DFT results

| Formula | Symmetry | Case | Method | Result |
|---|---|---|---|---|
| Li2EuSiO4 | P3121 | 151Eu Mössbauer spectrum | r²SCAN | europium isomer shift referenced to EuF3 -13.5 mm/s; Eu Mössbauer quadrupole coupling constant e²qQ -16.31 mm/s; zz component of the Eu electric-field-gradient tensor in its principal axis system -13.0 ×10²¹ V/m²; Eu quadrupolar asymmetry parameter ηQ 0.93 |
| VFe2Ir5 | Fmm2 | - | r²SCAN | unscreened plasma frequency 2.54 eV; Fermi velocity vF (rms) 2.21 ×10⁵ m/s; bulk resistivity × electron mean free path 19.3 ×10⁻¹⁶ Ω m²; lowest Drude plasma frequency 2.20 eV; maximum plasma energy ħω_p 2.88 eV; ρ0λ along the best axis 15.9 ×10⁻¹⁶ Ω m² |
| CrP2O6 | C2/c, no. 15 | - | HSE06 | computed Eg 3.3 eV |
| ScKSiS4 | P21, no. 4 | - | r²SCAN | hole mass along the b-axis 1.2 m0; effective hole mass 9° away from the [10−1] direction 2.5 m0; effective hole mass 10° away from the [101] direction 7.5 m0 |
| RuCr4 | I4/m, no. 87 | - | r²SCAN | average Bader charge of Cr 0.27 e; average Bader charge of Ru -1.09 e |
| HfNpLiS4 | Imma, no. 74 | - | r²SCAN | net magnetization 0.28 T; spin polarization at the Fermi level 86 % |
| Ru5Ni | Amm2, no. 38 | - | r²SCAN | shortest Ni–Ru bond length 2.59 angstrom; minimum Ru–Ru interatomic distance 2.60 angstrom |
| Fe11Si | Cmmm, no. 65 | - | r²SCAN | Si atomic magnetic moment μ(Si) -0.13 Bohr magnetons |
| RbLiTiSe3 | C2/c | - | r²SCAN+rVV10 | average Bader charge of Rb 0.81 e; average Bader charge of Li 0.89 e; average Bader charge of Ti 1.72 e; average Bader charge of Se -1.14 e |
| Ru3FeY2 | R-3m, no. 166 | - | r²SCAN | magnetization M 0.3 μB per atom |
| RhCo2Ti3 | P4/mmm, no. 123 | - | r²SCAN | net magnetization 0.35 T; spin polarization at the Fermi level 52 % |
| C7H7NO6Zn | C2/c, no. 15 | - | r²SCAN+rVV10 | number of 2p electrons per nitrogen atom in filled states 3.7; centre of gravity of the occupied N 2p states with respect to the top of the valence band -4.24 eV; number of 1s electrons per hydrogen atom in filled states 0.5; centre of gravity of the occupied H 1s states with respect to the top of the valence band -6.34 eV; number of 3d electrons per zinc atom in filled states 10; centre of gravity of the occupied Zn 3d states with respect to the top of the valence band -3.73 eV |
| Tl2MnBrCl3 | Immm | - | HSE06 | computed Eg^dir 4.30 eV; computed SOC-corrected band gap 3.91 eV |
| Li4RuH6 | R-3c | - | r²SCAN+SOC | hole-band spin splitting 0.00 meV; valence-band linear Rashba/Dresselhaus spin-splitting coefficient 0.00 eV Å; conduction band spin-splitting energy 0.00 meV; k-linear conduction-band spin-splitting coefficient 0.00 eV Å |
| HfMoZn4 | F-43m | - | r²SCAN | stiffness matrix element C11 276 GPa; stiffness matrix element C12 90.6 GPa; stiffness matrix element C44 93.6 GPa |
| Mg3TiNi4 | P4/mmm | - | r²SCAN | E_f -0.2 eV/atom |
| SrAlF5 | P21/c | - | r²SCAN shifted to the HSE06 gap | refractive index at 589 nm for light polarized along b 1.42; refractive index along a* (λ = 589 nm) 1.43; n (E ∥ c, λ = 589 nm) 1.44 |
| RbSiHSe3 | C2/m, no. 12 | - | r²SCAN+SOC | hole-band spin splitting 0.00 meV; valence-band linear Rashba/Dresselhaus spin-splitting coefficient 0.00 eV Å; conduction band spin-splitting energy 0.00 meV; k-linear conduction-band spin-splitting coefficient 0.00 eV Å |
| PtPd4Fe4 | I4/mmm, no. 139 | - | r²SCAN | cell volume per atom 14 A^3/atom |
| SrSiAs2O8 | C2/m, no. 12 | - | r²SCAN+SOC | hole-band spin splitting 0.00 meV; valence-band linear Rashba/Dresselhaus spin-splitting coefficient 0.00 eV Å; conduction band spin-splitting energy 0.00 meV; k-linear conduction-band spin-splitting coefficient 0.00 eV Å |
| Mg2SeO3F2 | Pnma, no. 62 | - | r²SCAN | valence-band separation Ev1 − Ev2 0.00 eV |
| ZnNiMg14 | P-6m2, no. 187 | - | r²SCAN | reflectivity (450 nm) 87 %; reflectivity (550 nm) 86 %; reflectivity (633 nm) 85 %; reflectivity (650 nm) 84 % |
| NpPa3K4N8 | R-3m, no. 166 | - | r²SCAN | CBM effective mass 6.20 m0 |
| Sn3NiCa2 | Cm, no. 8 | - | r²SCAN | computed Eg 0.0 eV |